DFT results

With DFT (PBEsol), we obtain for the band of the bend of OH bonded to Si (mixed with the Si-O stretch of OH bonded to Si; the higher in wavenumber of 2 such; one mode per cell) at the reacting site after the step O-SiMe3* + ZrCl4 → O-ZrCl3* + SiMe3Cl (earlier: SiMe3(NMe2) binds at O-H and loses NMe2 as HNMe2) on low-cristobalite SiO$_{2}$(101) (single-silanol coverage: 4.9 nm⁻²) (A$_{cell}$ = 1.6 nm²) (remark: such values missed their lab check in r2SCAN+rVV10; the product may have lower forms) a harmonic vibrational frequency of 908 cm^-1.